Ba₂BiLaO₆ (No. 148)
functional: r²SCAN
main component Vzz of the EFG tensor at O: 7.70 ×10²¹ V/m²
ηQ(O): 0.20
magnitude of e²qQ/h at the O site: 4.77 MHz
highest nuclear quadrupole resonance frequency of oxygen: 1.42 MHz

AsBaN (No. 12)
functional: r2SCAN+rVV10
ħω_p: 1.59 eV
rms electron group velocity at EF: 2.47 ×10⁵ m/s
ρ·λ: 51.8 ×10⁻¹⁶ Ω m²
smallest principal plasma frequency: 1.53 eV
max. plasma freq.: 1.65 eV
resistivity–mean free path product along the best axis: 50.5 ×10⁻¹⁶ Ω m²

In₂Pd₂Sn (No. 59)
functional: r²SCAN
D(EF) with spin-orbit interaction: 0.28 per eV per atom

Ba2Au4Ga3Si (P-4m2)
functional: r²SCAN
mean atomic volume: 23 Å³/atom

PtCr2Te6 (P-31m)
functional: r2SCAN+rVV10
maximum spin moment within an atomic sphere: 3.07 Bohr magnetons

Mn₂NbTe₃ (No. 11)
functional: r2SCAN+rVV10
average QTAIM atomic volume of Mn: 14.0 Å^3
average QTAIM atomic volume of Nb: 17.2 Å^3
average QTAIM atomic volume of Te: 38.3 Å^3

CaI₃K (No. 63)
functional: r2SCAN shifted to the HSE06 gap + SOC
n∞: 1.88
ε_inf: 3.53
real part of the complex refractive index at 589 nm: 1.93
long-wavelength Δn: 0.009
birefringence value (Δn) at λ = 589 nm: 0.010
Abbe coefficient: 25

GeS (No. 38)
functional: r2SCAN+rVV10
maximum ρλ over the transport axes: 167 ×10⁻¹⁶ Ω m²

Ba₃NaO₉Pu₂ (No. 1)
functional: r2SCAN+U
n(O 2p) per atom summed over filled states: 4.8
O 2p-band center vs. VBM (occupied states): -2.34 eV

W6Fe7 (R-3m)
functional: r²SCAN
mean atomic volume: 13 Å³/atom

C₂CaCo₂ (No. 139)
functional: r²SCAN
average QTAIM atomic volume of Ca: 12.5 Å^3
average QTAIM atomic volume of Co: 9.5 Å^3
average QTAIM atomic volume of C: 12.5 Å^3

FeGeOTe (No. 19)
functional: HSE
calculated VBM–CBM gap: 0.2 eV

CLiNaO₃ (No. 189)
functional: r²SCAN
electron DOS effective mass: 0.65 mₑ
Nc at 300 K: 1.3e+19 cm⁻³
energy separation between the two lowest conduction bands: 0.97 eV
effective mass of a hole (m*h): 6.5 mₑ
mdh*: 13 mₑ
effective valence band density of states (300 K): 1.2e+21 cm⁻³

Cs₃S₃Sb (No. 198)
functional: r2SCAN+rVV10
minimum Sb–S interatomic distance: 2.43 Å
minimum Cs–S interatomic distance: 3.41 Å

Ca₂IrRh₃Si₄ (No. 115)
functional: r²SCAN
main component Vzz of the EFG tensor at Ca: 0.83 ×10²¹ V/m²
ηQ(Ca): 0.28
magnitude of e²qQ/h at the Ca site: 0.817 MHz
highest nuclear quadrupole resonance frequency of calcium: 0.174 MHz

ClPtTe (No. 131)
functional: r2SCAN+rVV10
mean atomic volume: 26 Å³/atom